Simulation summary

Y2SSe2 (space group P-6m2) by MACE-MPA-0 (machine-learned potential) → frequency of the lowest Γ-point optical mode (negative values denote imaginary frequencies) -51.23 cm⁻¹
ZnSnAsSb (space group R3m) by PBEsol → frequency of the lowest Γ-point optical mode (negative values denote imaginary frequencies) 38.29 cm⁻¹
ScYN₂ (space group C2/m) by PBEsol → frequency of the lowest Γ-point optical mode (negative values denote imaginary frequencies) 103.6 cm⁻¹
In₂CTe (space group R3m) by PBEsol → frequency of the lowest Γ-point optical mode (negative values denote imaginary frequencies) 54.98 cm⁻¹